At the r2SCAN molecular dynamics level, the recoil ejection of Mo from the surface of (110)-oriented molybdenum with 4.8 × 10¹⁴ sulfur atoms/cm² added to its bare surface (Mo kicked along the outward surface normal with 7.765 eV, bonded by 10 Mo-Mo and 1 Mo-S bonds, 1.83 Å beneath the topmost atom, 0.84 nm² supercell, T = 0 K, single trajectory) shows an upward displacement of the Mo atom at 129.74 fs of 3.51 Å, an upward displacement of the Mo atom at 163.71 fs of 4.02 Å, an upward displacement of the Mo atom at 206.18 fs of 4.52 Å, an upward displacement of the Mo atom at 261.39 fs of 5.02 Å and an upward displacement of the Mo atom at 329.33 fs of 5.51 Å.